Q: What does r2SCAN on r2SCAN+rVV10 geometries give for a Xe atom (bonded to 2 F) of intact adsorbed XeF2 on hydroxylated anatase TiO2(001) surface (4.7 terminal OH/nm²) (coverage 0.78 per nm²) (remark: the real surface's full reconstruction is left out; at best metastable, as a reacted form is lower; less sure, as electrons probably drifted into a level that the hole pulls down)?
A: The final-state partial charge on Xe from Bader analysis, including the charge of the core hole is 1.51 e and the adsorbate Bader electron gain in the core-hole state (overstates charge transfer) is 0.44.